DFT results

α-cristobalite SiO₂(101) with a single-silanol density of 4.9 nm⁻², after 2.5 nm⁻² of OH were swapped for F (periodic surface cell, 1.63 nm² in area) was studied in r²SCAN+rVV10 (remark: from a provisional projection), where its average ICOHP of the F-Si bonds for added F coordinated to 1 Si equals -9.11 eV and its average F–Si ICOBI of added F atoms coordinated to 1 Si equals 0.68. Si0.5Ge0.5(100)-(2×1), with one H on each dimer atom, after adsorbing 3.3 HF per nm² (1.23 nm² cell) was studied in r²SCAN+rVV10 (remark: a rebuilt layer, which a real surface needn't reach; from a provisional projection; one random arrangement of the alloy), where its average ICOHP of the F-Si bonds for added F coordinated to 1 Si equals -8.51 eV and its average F–Si ICOBI of added F atoms coordinated to 1 Si equals 0.67.